{"formula": "CsCl-type IrGa", "sg": "No. 221", "xc": "HSE06 hybrid DFT", "calculated E_gap [eV]": 0.00}
{"formula": "B2NP", "sg": "No. 115", "case": "+1% axial strain along [001] at fixed cross-section", "xc": "GW (G0W0 from PBEsol)", "calculated E_gap [eV]": 1.38}